{"formula": "InP", "sg": "F-43m", "case": "in shear on (111) along [-1-12], other stresses relaxed", "xc": "DFT-r2SCAN", "distance between the In-P neighbours that the load stretches most (at 0% shear strain) [Å]": 2.558, "distance between the In-P neighbours that the load stretches most (at 1.4% shear strain) [Å]": 2.558, "distance between the In-P neighbours that the load stretches most (at 3.5% shear strain) [Å]": 2.558, "distance between the In-P neighbours that the load stretches most (at 7% shear strain) [Å]": 2.562, "distance between the In-P neighbours that the load stretches most (at 10.5% shear strain) [Å]": 2.568, "distance between the In-P neighbours that the load stretches most (at 14% shear strain) [Å]": 2.578}